H3PO4-mediated Si–N bond cleavage in the Si(NH2)F2-N(SiH3)2 cluster model of SiN_x in water (explicit solvation by 3 further H2O, 1 mol dm⁻³ etchant, associative mechanism as an alternative to the lowest route found) was studied in ωB97M-V/C-PCM//B3LYP-D4 (remark: this method missed its lab check; ωB97M-V's Si-N barriers are far below those from measured etch rates), where its activation free energy at 25 °C (largest rise from the reactants or any earlier minimum) equals 61.6 kJ/mol.
Within LC-ωPBE-D3(BJ)/SMD//B3LYP-D4, the aqueous oxidation of the Ge-H bond of GeH(GeH3)2-H (a cluster model of germanium) by H2O2 (3 further explicit waters, etchant at 1 mol/L, one-step oxidation) (remark: this method missed its lab check; B3LYP-D4 and ωB97M-V disagree, so the saddle may be misplaced; ωB97M-V's barriers for Ge and SiGe are far above those from measured etch rates) is found to have an activation free energy at 25 °C (largest rise from the reactants or any earlier minimum) of 181.5 kJ/mol and a log10 of the Eyring rate constant per bond (s⁻¹) at 25 °C and 1 M etchant of -19.0.
the aqueous cleavage of the Si-N bond of Si(NH2)2(OH)-NHSiH3 (a cluster model of silicon nitride) by NH2OH (by its O) (3 further explicit waters, etchant at 1 mol/L, an alternative to the lowest path found, associative path) was studied in r2SCAN-D4/SMD//B3LYP-D4 (remark: this method missed its lab check; ωB97M-V's Si-N barriers are far below those from measured etch rates), where its activation free energy at 25 °C (largest rise from the reactants or any earlier minimum) equals 57.1 kJ/mol.
the hydrolytic scission of the Si–N linkage of SiF3-NHSiH3, a molecular model of silicon nitride, facilitated by 1,2-diaminoethane in aqueous medium (with 3 extra explicit water molecules and 1 M etchant, via an associative route) was studied in ωB97M-V/C-PCM//B3LYP-D4 (remark: this method missed its lab check; another path, with a much lower barrier, may be taken instead; ωB97M-V's Si-N barriers are far below those from measured etch rates), where its activation free energy at 25 °C (largest rise from the reactants or any earlier minimum) equals 43.0 kJ/mol and its log10 of the Eyring rate constant per bond (s⁻¹) at 25 °C and 1 M etchant equals 5.3.
the aqueous Si(OH)3-OSi(OH)3 + OH⁻ reaction (Si–O cleavage, SiO2 cluster model) (with 2 extra explicit water molecules and 1 M etchant, via an associative route) was studied in ωB97M-V/C-PCM//B3LYP-D4 (remark: this method missed its lab check), where its activation free energy at 25 °C (largest rise from the reactants or any earlier minimum) equals 44.8 kJ/mol and its log10 of the Eyring rate constant per bond (s⁻¹) at 25 °C and 1 M etchant equals 4.9.
the aqueous cleavage of the Si-N bond of SiF3-NH2 (a cluster model of silicon nitride) by HF (3 further explicit waters, etchant at 1 mol/L, an alternative to the lowest path found, associative path) was studied in ωB97M-V/SMD//B3LYP-D4 (remark: this method missed its lab check; a structure keeps a stray imaginary mode; ωB97M-V's Si-N barriers are far below those from measured etch rates), where its activation free energy at 25 °C (largest rise from the reactants or any earlier minimum) equals 73.0 kJ/mol.
Within ωB97M-V/SMD//B3LYP-D4, the wet-etch step in which HF and H3O⁺ in water jointly break the Ge-O bond of the GeO2 cluster model Ge(OH)2F-OGe(OH)3 (3 extra explicit H2O, [preassociated etchant] = 1 M, associative mechanism) (remark: this method missed its lab check) is found to have an activation free energy at 25 °C (largest rise from the reactants or any earlier minimum) of 26.0 kJ/mol and a log10 of the Eyring rate constant per bond (s⁻¹) at 25 °C and 1 M preassociated etchant of 8.2.
Within PBE0-D3(BJ)/SMD//B3LYP-D4, H2O2-mediated Ge–O bond scission in the GeO2 model cluster GeF3-OGe(OH)3 in water without cleavage of the etchant's O–O bond (explicit solvation by 3 further H2O, 1 mol dm⁻³ etchant, associative mechanism as an alternative to the lowest route found) (remark: this method missed its lab check; rough, as a constrained structure stands in for a saddle) is found to have an activation free energy at 25 °C (largest rise from the reactants or any earlier minimum) of 40.3 kJ/mol.
the aqueous cleavage of the Si-O bond of Si(OSiH3)2(SiH3)-OSiH3 (a cluster model of silicon's native oxide) by water (helped by H3PO4) (explicit solvation by 3 further H2O, 1 mol dm⁻³ etchant, associative mechanism as an alternative to the lowest route found) was studied in PBE0-D3(BJ)/SMD//B3LYP-D4 (remark: this method missed its lab check), where its activation free energy at 25 °C (largest rise from the reactants or any earlier minimum) equals 99.6 kJ/mol.
the Si(SiH3)2(OH)-SiH3 + HO2⁻ reaction in water (Si–Si bond oxidation, silicon cluster model) (1 further explicit water, etchant at 1 mol/L, multistep oxidation) was studied in ωB97M-V/C-PCM//B3LYP-D4 (remark: this method missed its lab check; with so few waters the separated reactants lie too high, so the etchant seems too reactive), where its activation free energy at 25 °C (largest rise from the reactants or any earlier minimum) equals 21.5 kJ/mol and its log10 of the Eyring rate constant per bond (s⁻¹) at 25 °C and 1 M etchant equals 9.0.
Within PBE0-D3(BJ)/SMD//B3LYP-D4, F⁻-mediated splitting of GeH2(SiH3)-OH (SiGe model cluster) at its Ge–O bond under aqueous conditions (explicit solvation by 3 further H2O, 1 mol dm⁻³ etchant, associative mechanism as an alternative to the lowest route found) (remark: this method missed its lab check; rough, as a constrained structure stands in for a saddle) is found to have an activation free energy at 25 °C (largest rise from the reactants or any earlier minimum) of 86.6 kJ/mol.
Within r2SCAN-D4/SMD//B3LYP-D4, the aqueous cleavage of the Ga-N bond of [Ga(OH)3-NH2]⁻ (a cluster model of GaN in an alkali) by acid hydrolysis with H3O⁺ (explicit solvation by 3 extra waters, 1 molar etchant, hydrolytic mechanism) (remark: this method missed its lab check; the metal has fewer neighbors than in many solids, so may react far more easily than its film; the metal may hold too few waters; ωB97M-V's barriers on metals are below measured ones) is found to have an activation free energy at 25 °C (largest rise from the reactants or any earlier minimum) of 36.5 kJ/mol and a log10 of the Eyring rate constant per bond (s⁻¹) at 25 °C and 1 M etchant of 6.4.
Within PBE0-D3(BJ)/SMD//B3LYP-D4, the aqueous cleavage of the Al-O bond of [Al(OH)3-OSi(OH)3]⁻ (a cluster model of a silicate of Al) by HF with H3O⁺ (route starting with metal binding of the new group, in 1 M pre-associated etchant with 3 extra explicit solvent waters) (remark: this method missed its lab check; the metal has fewer neighbors than in many solids, so may react far more easily than its film; the metal may hold too few waters; ωB97M-V's barriers on metals are below measured ones; forms with a further bridge, which can be much lower, were left out) is found to have an activation free energy at 25 °C (largest rise from the reactants or any earlier minimum) of 48.4 kJ/mol and a log10 of the Eyring rate constant per bond (s⁻¹) at 25 °C and 1 M preassociated etchant of 4.3.
aqueous-phase scission of the silicon–germanium bond in SiH2(GeH3)-GeH3 (a molecular model for SiGe) by H3PO4 (3 additional explicit water molecules, 1 M etchant, direct pathway without an adduct, not the lowest path found) was studied in LC-ωPBE-D3(BJ)/SMD//B3LYP-D4 (remark: this method missed its lab check; ωB97M-V's barriers for Ge and SiGe are far above those from measured etch rates), where its activation free energy at 25 °C (largest rise from the reactants or any earlier minimum) equals 127.6 kJ/mol.
the aqueous cleavage of the Si-H bond of SiH2(GeH3)-H (a cluster model of SiGe) by OH⁻ (3 further explicit waters, etchant at 1 mol/L, an alternative to the lowest path found, associative path) was studied in PBE0-D3(BJ)/SMD//B3LYP-D4 (remark: this method missed its lab check), where its activation free energy at 25 °C (largest rise from the reactants or any earlier minimum) equals 79.9 kJ/mol.
Within LC-ωPBE-D3(BJ)/SMD//B3LYP-D4, Si(SiH3)(OH)2-H + F⁻ (aqueous Si-H cleavage, Si cluster model) (with 3 extra explicit water molecules and 1 M etchant, via an associative route) (remark: this method missed its lab check) is found to have an activation free energy at 25 °C (largest rise from the reactants or any earlier minimum) of 80.4 kJ/mol and a log10 of the Eyring rate constant per bond (s⁻¹) at 25 °C and 1 M etchant of -1.3.
Within LC-ωPBE-D3(BJ)/SMD//B3LYP-D4, the aqueous cleavage of the Si-Cl bond of SiCl(OH)2-Cl by F⁻ (3 further explicit waters, etchant at 1 mol/L, associative path) (remark: this method missed its lab check) is found to have an activation free energy at 25 °C (largest rise from the reactants or any earlier minimum) of 38.6 kJ/mol and a log10 of the Eyring rate constant per bond (s⁻¹) at 25 °C and 1 M etchant of 6.0.
Within LC-ωPBE-D3(BJ)/SMD//B3LYP-D4, HF-mediated Si–N bond cleavage in the Si(OH)3-NHSi(OH)3 cluster model of SiN_x in water (with 3 extra explicit water molecules and 1 M etchant, via an associative route) (remark: this method missed its lab check; ωB97M-V's Si-N barriers are far below those from measured etch rates) is found to have an activation free energy at 25 °C (largest rise from the reactants or any earlier minimum) of 45.3 kJ/mol and a log10 of the Eyring rate constant per bond (s⁻¹) at 25 °C and 1 M etchant of 4.9.
the Zr(OH)3-NHZr(OH)3 + H3O⁺ acid hydrolysis reaction (aq, Zr–N cleavage, cluster model of oxidized Zr nitride surface) (explicit solvation by 3 extra waters, 1 molar etchant, hydrolytic mechanism) was studied in PBE0-D3(BJ)/SMD//B3LYP-D4 (remark: this method missed its lab check; rough, as its top isn't a saddle; the metal has fewer neighbors than in many solids, so may react far more easily than its film; the metal may hold too few waters; ωB97M-V's barriers on metals are below measured ones; forms with a further bridge, which can be much lower, were left out), where its activation free energy at 25 °C (largest rise from the reactants or any earlier minimum) equals 47.0 kJ/mol and its log10 of the Eyring rate constant per bond (s⁻¹) at 25 °C and 1 M etchant equals 4.6.
Within r2SCAN-D4/SMD//B3LYP-D4, the aqueous cleavage of the Si-N bond of Si(NHSiH3)(OSiH3)(OH)-NHSiH3 (a cluster model of silicon oxynitride) by acid hydrolysis with H3O⁺ (3 further explicit waters, etchant at 1 mol/L, an alternative to the lowest path found, associative path) (remark: this method missed its lab check; ωB97M-V's Si-N barriers are far below those from measured etch rates) is found to have an activation free energy at 25 °C (largest rise from the reactants or any earlier minimum) of 50.6 kJ/mol.
Within ωB97M-V/C-PCM//B3LYP-D4, the aqueous cleavage of the Si-O bond of Si(OSiH3)(OH)2-OSiH3 (a cluster model of SiO2) by H2PO4⁻ (3 further explicit waters, etchant at 1 mol/L, associative path) (remark: this method missed its lab check) is found to have an activation free energy at 25 °C (largest rise from the reactants or any earlier minimum) of 50.4 kJ/mol and a log10 of the Eyring rate constant per bond (s⁻¹) at 25 °C and 1 M etchant of 4.0.
H3O⁺-promoted acid hydrolysis of the B–O bond of the B(OH)F–OSi(OH)3 cluster in water (model of borosilicate glass) (explicit solvation by 3 further H2O, 1 mol dm⁻³ etchant, associative mechanism as an alternative to the lowest route found) was studied in ωB97M-V/C-PCM//B3LYP-D4 (remark: this method missed its lab check; probably too high, as the hydronium must stay beside the bond), where its activation free energy at 25 °C (largest rise from the reactants or any earlier minimum) equals 72.7 kJ/mol.
Within r2SCAN-D4/SMD//B3LYP-D4, the attack of aqueous HF2⁻ on SiGe beneath its native oxide (modeled by the Ge(OSiH3)2(SiH3)-SiH3 cluster) with rupture of the Ge–Si bond (explicit solvation by 3 further H2O, 1 mol dm⁻³ etchant, associative mechanism as an alternative to the lowest route found) (remark: this method missed its lab check; rough, as a constrained structure stands in for a saddle; ωB97M-V's barriers for Ge and SiGe are far above those from measured etch rates) is found to have an activation free energy at 25 °C (largest rise from the reactants or any earlier minimum) of 143.9 kJ/mol.
Si-Si bond cleavage in Si(OH)2F-SiH3 (a cluster model of silicon) by HF in aqueous solution (with 3 extra explicit water molecules and 1 M etchant, via an associative route) was studied in ωB97M-V/C-PCM//B3LYP-D4 (remark: this method missed its lab check), where its activation free energy at 25 °C (largest rise from the reactants or any earlier minimum) equals 91.3 kJ/mol and its log10 of the Eyring rate constant per bond (s⁻¹) at 25 °C and 1 M etchant equals -3.2.
Within PBE0-D3(BJ)/SMD//B3LYP-D4, the splitting of the silicon–hydrogen bond of Si(OSiH3)(SiH3)2–H (a cluster mimicking the native oxide film on silicon) by HF2⁻ in water (with 3 extra explicit water molecules and 1 M etchant, via an associative route) (remark: this method missed its lab check; rough, as its top isn't a saddle) is found to have an activation free energy at 25 °C (largest rise from the reactants or any earlier minimum) of 88.3 kJ/mol and a log10 of the Eyring rate constant per bond (s⁻¹) at 25 °C and 1 M etchant of -2.7.
the cleavage of the Si-N bond in SiF3-NH2 (a Si3N4 model cluster) by aqueous F⁻ (with 3 extra explicit water molecules and 1 M etchant, via an associative route) was studied in DLPNO-CCSD(T)/CBS//B3LYP-D4 plus ωB97M-V/SMD solvation (remark: this method missed its lab check; rough, as its top isn't a saddle; ωB97M-V's Si-N barriers are far below those from measured etch rates), where its activation free energy at 25 °C (largest rise from the reactants or any earlier minimum) equals 44.7 kJ/mol and its log10 of the Eyring rate constant per bond (s⁻¹) at 25 °C and 1 M etchant equals 5.0.
the wet-etch step in which HF and H3O⁺ in water jointly break the Si-O bond of the SiO2 cluster model Si(OH)2F-OSiH3 (3 extra explicit H2O, [preassociated etchant] = 1 M, associative mechanism) was studied in PBE0-D3(BJ)/SMD//B3LYP-D4 (remark: this method missed its lab check), where its activation free energy at 25 °C (largest rise from the reactants or any earlier minimum) equals 58.4 kJ/mol and its log10 of the Eyring rate constant per bond (s⁻¹) at 25 °C and 1 M preassociated etchant equals 2.6.
Within r2SCAN-D4/SMD//B3LYP-D4, the B-O bond-breaking reaction in wet etching of borosilicate glass (modeled as a B(OH)2-OSi(OH)3 cluster) by aqueous H2F3⁻ (with 3 extra explicit water molecules and 1 M etchant, via an associative route) (remark: this method missed its lab check) is found to have an activation free energy at 25 °C (largest rise from the reactants or any earlier minimum) of 29.7 kJ/mol and a log10 of the Eyring rate constant per bond (s⁻¹) at 25 °C and 1 M etchant of 7.6.
Within PBE0-D3(BJ)/SMD//B3LYP-D4, the aqueous cleavage of the Sn-O bond of Sn(OH)3-OZn(OH)(H2O)2 (a cluster model of an oxide of In, Ga, Zn or Sn, such as IGZO or ITO) by HF2⁻ (3 additional explicit water molecules, 1 M etchant, alternative to the lowest pathway found, incoming group binds to the metal first) (remark: this method missed its lab check; the metal has fewer neighbors than in many solids, so may react far more easily than its film; the metal may hold too few waters; ωB97M-V's barriers on metals are below measured ones; forms with a further bridge, which can be much lower, were left out) is found to have an activation free energy at 25 °C (largest rise from the reactants or any earlier minimum) of 64.5 kJ/mol.
the aqueous cleavage of the Si-Si bond of SiH-Si under the dimer of a nine-atom cage cut from Si(100) and capped with H (a cluster model of silicon) by F⁻ (3 further explicit waters, etchant at 1 mol/L, direct path with no adduct) was studied in PBE0-D3(BJ)/SMD//B3LYP-D4 (remark: this method missed its lab check), where its activation free energy at 25 °C (largest rise from the reactants or any earlier minimum) equals 122.6 kJ/mol and its log10 of the Eyring rate constant per bond (s⁻¹) at 25 °C and 1 M etchant equals -8.7.
aqueous-phase scission of the silicon–germanium bond in Si(GeH3)F2-GeH3 (a molecular model for SiGe) by HF (with 3 extra explicit water molecules and 1 M etchant, via an associative route) was studied in ωB97M-V/C-PCM//B3LYP-D4 (remark: this method missed its lab check; ωB97M-V's barriers for Ge and SiGe are far above those from measured etch rates), where its activation free energy at 25 °C (largest rise from the reactants or any earlier minimum) equals 76.2 kJ/mol and its log10 of the Eyring rate constant per bond (s⁻¹) at 25 °C and 1 M etchant equals -0.6.
Within PBE0-D3(BJ)/SMD//B3LYP-D4, F⁻-mediated splitting of SiH2(OH)-Ge(SiH3)3 (SiGe model cluster) at its Si–Ge bond under aqueous conditions (3 additional explicit water molecules, 1 M etchant, direct pathway without an adduct, not the lowest path found) (remark: this method missed its lab check; ωB97M-V's barriers for Ge and SiGe are far above those from measured etch rates) is found to have an activation free energy at 25 °C (largest rise from the reactants or any earlier minimum) of 79.0 kJ/mol.